Calculated properties

N12 gives Co1 Zr2 in I4/mmm (on the lattice of Ti2Co) a lowest optical phonon frequency at Γ (imaginary shown as negative) of 190.1 1/cm. r²SCAN predicts that InGa3PAs3 in R3m (+2% uniaxial strain along [1-100]) (remark: without LO-TO splitting) has a highest optical phonon frequency at Γ of 333 1/cm.